First-principles data

r²SCAN ΔSCF run on amorphous multicomponent oxide with In, Ga and Zn cations in a mole ratio of 1:3:2, O atom (of a hydroxyl; neighbours Zn at 1.97 Å (which has 4 O), In at 2.11 Å (6 O); H at 0.984 Å; 0.98 Å from the defect) at interstitial H (charge +1; as a hydroxyl; nearest metals Zn at 2.5 Å, In at 2.7 Å, Zn at 2.8 Å, Ga at 3.0 Å and Zn at 3.0 Å) (remark: a learned potential made the glass; without the cell's charged background, about 0.2 eV higher per unit of positive charge) finished: core-level O 1s binding-energy shift (relative to its element's mean in the defect-free film) = 1.12 eV
PBEsol ΔSCF on r²SCAN geometries run on amorphous HfO2 between Ru(0001) electrodes, O atom (bonded to 2 Hf at 1.96 to 2.03 Å with an angle of 112°; 4.9 Å into the amorphous HfO2 from the electrode's outer plane) in a stack (remark: atoms' shifts narrowly missed their lab check; one small model of the interface; the stack has a lower, rebuilt form; the shift's zero is unsure by a few tenths of an eV) finished: core-level O 1s binding-energy shift (relative to the mean line 3 to 5.5 Å from the metal in the amorphous HfO2) = -0.89 eV, initial-state part of the O 1s shift (relative to the mean line 3 to 5.5 Å from the metal in the amorphous HfO2) = -0.61 eV, final-state (screening) part of the O 1s shift (relative to the mean line 3 to 5.5 Å from the metal in the amorphous HfO2) = -0.28 eV
PBEsol ΔSCF on r²SCAN geometries run on B1 MgO, Y_Mg center, charge +1, atom: O with 5 Mg at 2.05 to 2.16 Å and 1 Y at 2.19 Å, 2.2 Å from the defect (remark: such values missed their lab check) finished: core-level O 1s binding-energy shift (relative to the perfect crystal) = 0.59 eV
LAK ΔSCF on r²SCAN geometries run on amorphous ternary oxide containing indium and gallium in a mole ratio of 3 to 1, O atom (neighbours Ga at 1.91 Å (which has 4 O), Ga at 1.98 Å (4 O), In at 2.23 Å (5 O), In at 2.27 Å (5 O)), melt-quench model no. 1, without defects (remark: not checked against measurements; a learned potential made the glass) finished: core-level O 1s binding-energy shift (relative to its element's mean in the defect-free film) = 0.97 eV
HSE06 ΔSCF on r²SCAN geometries run on amorphous InGaZnO4 (cooled at 270 K/ps), O atom (neighbours Ga at 1.88 Å (which has 4 O), Ga at 1.89 Å (4 O), Ga at 2.01 Å (4 O); 2.16 Å from the defect) at an O vacancy holding one H (charge +1; as H on metal; the missing O was bonded to 2 In and 2 Ga; nearest metals Ga at 1.8 Å, In at 2.1 Å, Ga at 2.3 Å, In at 2.5 Å and In at 3.6 Å) (remark: not checked against measurements; a learned potential made the glass; without the cell's charged background, about 0.2 eV higher per unit of positive charge) finished: core-level O 1s binding-energy shift (relative to its element's mean in the defect-free film) = 0.76 eV
PBEsol ΔSCF on r²SCAN+rVV10 geometries run on bare Ru(0001), O atom (in ClMoO2; bonded to Mo, and to Ru of the surface; one of 2 alike) of the adsorbed product of the step MoO2Cl2 → MoO2Cl* + Cl*, coverage 0.99 per nm² (remark: not checked against measurements; the product may have lower forms) finished: core-level O 1s binding-energy shift (relative to O bonded to Mo in gaseous MoO2Cl2, after adding the adsorbate-free surface's work function) = -3.09 eV
r²SCAN ΔSCF on HSE06+D3(BJ) geometries run on amorphous HfO2 on monolayer WSe2, O atom (bonded to 2 Hf at 1.98 to 2.00 Å with an angle of 103°; 0.0 Å from the defect's centre; 1.6 Å into the amorphous HfO2 from the interface) at an O dangling bond (backed by two Hf) (charge -1; 1.6 Å into the amorphous HfO2 from the interface) in a stack (remark: atoms' shifts narrowly missed their lab check; one small model of the interface) finished: core-level O 1s binding-energy shift (relative to the same atom without the defect) = -2.79 eV
HSE06 ΔSCF on r²SCAN geometries run on amorphous multicomponent oxide with In, Ga and Zn cations in a mole ratio of 10:1:1, O atom (neighbours In at 2.11 Å (which has 6 O), In at 2.13 Å (4 O), In at 2.18 Å (6 O), In at 2.26 Å (5 O); 2.7 Å from the defect) at an O vacancy holding two H (charge 0; as two H on metals; the missing O was bonded to 4 In; nearest metals In at 2.1 Å, In at 2.2 Å, In at 2.3 Å, In at 2.3 Å and In at 3.4 Å) (remark: not checked against measurements; a learned potential made the glass) finished: core-level O 1s binding-energy shift (relative to its element's mean in the defect-free film) = 0.11 eV
r²SCAN ΔSCF on HSE06 geometries run on Al2O3/Ga-terminated GaAs(001), O atom (bonded to 2 Al at 1.69 to 1.71 Å with an angle of 157°; 1.9 Å into the amorphous Al2O3 from the interface) in a stack (remark: atoms' shifts narrowly missed their lab check; one small model of the interface) finished: core-level O 1s binding-energy shift (relative to the mean line inside the amorphous Al2O3) = -2.13 eV
PBEsol ΔSCF on HSE06 geometries run on HfO2/Ga-terminated GaAs(001), O atom (bonded to 3 Hf at 2.02 to 2.52 Å; 1.5 Å into the amorphous HfO2 from the interface) in a stack (remark: atoms' shifts narrowly missed their lab check; one small model of the interface) finished: core-level O 1s binding-energy shift (relative to the mean line inside the amorphous HfO2) = -0.26 eV, initial-state part of the O 1s shift (relative to the mean line inside the amorphous HfO2) = 0.06 eV, final-state (screening) part of the O 1s shift (relative to the mean line inside the amorphous HfO2) = -0.32 eV
r²SCAN ΔSCF on HSE06 geometries run on HfO2/SiO2 gate stack on Si0.75Ge0.25(001) biaxially strained to Si, mean line of the regular O atoms inside the amorphous HfO2 in a stack (remark: one small model of the interface; the alloy is an ordered stand-in; includes this model's interface dipole) finished: core-level O 1s binding-energy shift (relative to the mean line inside the amorphous SiO2 on the channel's upper face) = -1.39 eV
PBEsol ΔSCF on HSE06 geometries run on layer of (100)-oriented o-Hf0.5Zr0.5O2 with an amorphous SiO2 underlayer, O atom (bonded to 1 H at 0.97 Å, 2 Hf at 2.21 to 2.26 Å and 1 Zr at 2.39 Å; bonded to the added H; 3.2 Å into the orthorhombic Hf0.5Zr0.5O2 from the interface) at interstitial H (charge +1; 4.0 Å into the orthorhombic Hf0.5Zr0.5O2 from the interface) in a stack (remark: atoms' shifts narrowly missed their lab check; one small model of the interface; the alloy is an ordered stand-in) finished: core-level O 1s binding-energy shift (relative to the same atom without the defect) = 1.95 eV, initial-state part of the O 1s shift (relative to the same atom without the defect) = 1.28 eV, final-state (screening) part of the O 1s shift (relative to the same atom without the defect) = 0.67 eV
HSE06 ΔSCF run on Si(110)–SiO2 interface model 2, O atom (bonded to 2 Si at 1.61 to 1.62 Å with an angle of 122°; 3.3 Å from the defect's centre; 0.5 Å into the amorphous SiO2 from the interface) at a Si dangling bond (backed by three Si, a centre of the Pb family) (charge 0; spin moment 1 μB; 2.2 Å into the Si from the interface) in a stack (remark: atoms' shifts narrowly missed their lab check; one small model of the interface; the mean of any spin-split line) finished: core-level O 1s binding-energy shift (relative to the same atom without the defect) = -0.02 eV
HSE06 ΔSCF on r²SCAN+rVV10 geometries run on amorphous Al2O3 with 7.2 OH per nm², O atom (bonded to C and Ti; accepting an H bond from O; one of 3 alike) of intact adsorbed Ti(OMe)4, coverage 0.90 per nm² (remark: not checked against measurements; one small patch, and a learned potential made the glass; the surface is metastable, as it has a lower form) finished: core-level O 1s binding-energy shift (relative to O bonded to C and Ti in gaseous Ti(OMe)4) = 0.19 eV
PBEsol ΔSCF on r²SCAN geometries run on monoclinic HfO2(001) between Ti3AlC(001) electrodes, O atom (bonded to 4 Hf at 2.06 to 2.33 Å; 3.9 Å into the monoclinic HfO2(001) from the electrode's outer plane) in a stack (remark: atoms' shifts narrowly missed their lab check; one small model of the interface; the stack's own moments are left out; the shift's zero is unsure by a few tenths of an eV) finished: core-level O 1s binding-energy shift (relative to the mean line 3 to 5.5 Å from the metal in the monoclinic HfO2(001)) = 0.16 eV, initial-state part of the O 1s shift (relative to the mean line 3 to 5.5 Å from the metal in the monoclinic HfO2(001)) = 0.25 eV, final-state (screening) part of the O 1s shift (relative to the mean line 3 to 5.5 Å from the metal in the monoclinic HfO2(001)) = -0.09 eV
PBEsol ΔSCF on r²SCAN geometries run on sandwich of m-phase HfO2(010) between tungsten (110) slabs (oxygen content raised by 5.6 atoms per nm²), O atom (bonded to 1 Al at 2.00 Å, 2 W at 2.12 to 2.33 Å and 1 Hf at 2.28 Å; bonded to the added Al; 1.8 Å into the monoclinic HfO2(010) from the electrode's outer plane) at Al on Hf's site (3.0 Å into the monoclinic HfO2(010) from the electrode's outer plane) in a stack (remark: atoms' shifts narrowly missed their lab check; one small model of the interface; the shift's zero is unsure by a few tenths of an eV) finished: core-level O 1s binding-energy shift (relative to the mean line 3 to 5.5 Å from the metal in the monoclinic HfO2(010) without the defect) = -0.39 eV, initial-state part of the O 1s shift (relative to the mean line 3 to 5.5 Å from the metal in the monoclinic HfO2(010) without the defect) = 0.26 eV, final-state (screening) part of the O 1s shift (relative to the mean line 3 to 5.5 Å from the metal in the monoclinic HfO2(010) without the defect) = -0.65 eV
r²SCAN ΔSCF on HSE06 geometries run on SiO2 on polar GaN surfaces, O atom (bonded to 1 Si at 1.56 Å and 1 Ga at 1.78 Å with an angle of 143°; 5.1 Å from the defect's centre; 1.7 Å into the amorphous SiO2 from the interface at the N face (000-1) of GaN) at interstitial H (charge -1; 3.7 Å into the amorphous SiO2 from the interface at the N face (000-1) of GaN) in a stack (remark: atoms' shifts narrowly missed their lab check; one small model of the interface) finished: core-level O 1s binding-energy shift (relative to the mean line inside the amorphous SiO2 without the defect) = -1.75 eV
r²SCAN ΔSCF run on 4H-SiC in #186, (O_i–O_i) defect complex, 4H polytype, charge -2, atom: O with 1 C at 1.44 Å and 2 Si at 1.63 to 2.09 Å, part of the defect (remark: such values missed their lab check) finished: core-level O 1s binding-energy shift (relative to O on C's site at charge +2) = -3.08 eV, initial-state part of the O 1s shift (relative to O on C's site at charge +2) = -3.75 eV, final-state (screening) part of the O 1s shift (relative to O on C's site at charge +2) = 0.67 eV
HSE06 ΔSCF on r²SCAN geometries run on amorphous multicomponent oxide with In, Ga and Zn cations in a mole ratio of 4:2:3, O atom (neighbours Ga at 1.81 Å (which has 4 O), Ga at 1.87 Å (4 O), Ga at 1.91 Å (4 O); 2.42 Å from the defect) at an O vacancy (charge +2; the missing O was bonded to 2 In and 2 Ga; nearest metals Ga at 2.3 Å, In at 2.3 Å, Ga at 2.6 Å, In at 2.6 Å and In at 3.4 Å) (remark: not checked against measurements; a learned potential made the glass; without the cell's charged background, about 0.2 eV higher per unit of positive charge) finished: core-level O 1s binding-energy shift (relative to its element's mean in the defect-free film) = 1.54 eV
HSE06 ΔSCF run on amorphous Al2O3 on amorphous In3GaZn2O8, O atom (bonded to 1 H at 1.00 Å and 2 Al at 1.80 to 1.83 Å; bonded to the added H; 2.0 Å into the amorphous Al2O3 from the interface) at an O vacancy with added 2 H (charge +4; 0.3 Å into the amorphous In3GaZn2O8 from the interface) in a stack (remark: atoms' shifts narrowly missed their lab check; one small model of the interface; includes a wider rearrangement of the stack; the passivant doesn't stay bonded at the defect; a lower structure may be missing) finished: core-level O 1s binding-energy shift (relative to the same atom without the defect) = 3.59 eV
RPBE ΔSCF on r²SCAN+rVV10 geometries run on Ir(111) slab with a p(2×2) array of O adatoms in threefold fcc positions (¼ monolayer), O atom (in O2; bonded to O, and to Ir of the surface) of reacted O3 (split into O2 (on Ir) and O (on Ir)), θ = 0.98 nm⁻² (remark: not checked against measurements; other products may be lower) finished: core-level O 1s binding-energy shift (relative to O bonded to 2 O in gaseous O3, after adding the adsorbate-free surface's work function) = -10.84 eV
LAK ΔSCF on r²SCAN geometries run on amorphous multicomponent oxide with In, Ga and Zn cations in a mole ratio of 4:1:1, O atom (neighbours Ga at 1.82 Å (which has 4 O), In at 2.11 Å (6 O), In at 2.34 Å (6 O)), melt-quench model no. 3, without defects (remark: not checked against measurements; a learned potential made the glass) finished: core-level O 1s binding-energy shift (relative to its element's mean in the defect-free film) = -0.15 eV
r²SCAN ΔSCF run on amorphous ternary oxide containing indium and gallium in a mole ratio of 1 to 5, O atom (of a hydroxyl; neighbours Ga at 1.88 Å (which has 5 O), Ga at 1.95 Å (6 O); H at 1.004 Å; 1.0 Å from the defect) at interstitial H (charge -1; as a hydroxyl; nearest metals Ga at 2.3 Å, Ga at 2.4 Å, In at 2.6 Å, Ga at 2.8 Å and Ga at 3.0 Å) (remark: a learned potential made the glass; metals trap two of the electrons, and in HSE06 such forms are almost never as stable as charge +1; without the cell's charged background, about 0.2 eV higher per unit of positive charge) finished: core-level O 1s binding-energy shift (relative to its element's mean in the defect-free film) = 0.56 eV
PBEsol ΔSCF on HSE06 geometries run on HfO2 on (001) silicon, O atom (bonded to 3 Hf at 2.02 to 2.18 Å; 3.6 Å from the defect's centre; 3.0 Å into the amorphous HfO2 from the interface) at an O vacancy (charge 0; 0.9 Å into the amorphous HfO2 from the interface) in a stack (remark: atoms' shifts narrowly missed their lab check; one small model of the interface) finished: core-level O 1s binding-energy shift (relative to the same atom without the defect) = 0.07 eV, initial-state part of the O 1s shift (relative to the same atom without the defect) = 0.12 eV, final-state (screening) part of the O 1s shift (relative to the same atom without the defect) = -0.05 eV